Simulation summary

Task: estimate the HISS result for a La$_{Ba}$ center in Ba2 O9 Ti5 (space group No. 123) (1 in 4).
Answer: near-Fermi-level density of states (DOS, window half-width ≈ 0.4 eV) 0.197 states/eV per atom

Q: What does PBEsol give for Au1 In1 Sc1 (10$\bar{1}$0) (space group No. 194) (12.4 Å film)?
A: The near-Fermi-level density of states (DOS, window half-width ≈ 0.2 eV) is 0.633 states/eV per atom.

Q: What does TASK give for Au2 Nb1 (10$\bar{1}$0) (space group No. 191) (4.0 Å film)?
A: The near-Fermi-level density of states (DOS, window half-width ≈ 0.2 eV) is 1.232 states/eV per atom.

Q: What does r2SCAN+D3(BJ) give for Pt3 S3 Se1 Te2 (space group No. 8)?
A: The ρ is 8.726 g/cm^3, the mean nearest-neighbour distance is 2.468 Å, the lattice parameter a is 12.42 Å, the b lattice parameter is 3.735 Å, the lattice parameter c is 8.446 Å and the conventional unit cell angle β is 99.43 °.

Task: estimate the r2SCAN result for Au1 Ca1 In1 Mg1 (110) (space group No. 36) (8.2 Å film).
Answer: calculated E$_g$ 0.0 eV

Q: What does HSE06 give for Ir1 P1 Ti1 (10$\bar{1}$0) (space group No. 189) (21.5 Å film)?
A: The calculated E$_g$ is 0.0 eV.

Task: estimate the r2SCAN result for Ru3Pt3Ag4Cu4 (space group P-1).
Answer: near-Fermi-level density of states (DOS, window half-width ≈ 0.4 eV) 0.709 states/eV per atom, modulus of rigidity (Hill average) 64.75 GPa, Hill-averaged Young's modulus 172.7 GPa, maximum zone-centre vibrational frequency of the computational cell 229.8 1/cm, mixing energy relative to Pt$_3$Ag$_2$Cu$_2$ and Ru$_3$Ag$_2$Cu$_2$ in the C2/m structure 8.504 meV atom⁻¹ and ν (Hill average) 0.333

Q: What does PET-OMat-S (machine-learned potential) give for C1 Hf2 N1 (space group No. 141)?
A: The E$_f$ is -1.5 eV/atom.